DFT results

HSE06 hybrid DFT predicts that cubic F<sub>6</sub>InLa (Fm-3m) (+1% biaxial strain in the (001) plane) has a calculated direct gap E<sub>g</sub>,dir of 8.197 eV, a strain energy per atom of 2.608 meV per atom and a mean in-plane stress σ<sub>∥</sub> (positive = tensile) of 1.905 GPa.
HISS predicts that monoclinic Au<sub>2</sub>SSnTe<sub>3</sub>Zn (Cm) (remark: doubtful) has a calculated direct gap E<sub>g</sub>,dir of 0.213 eV.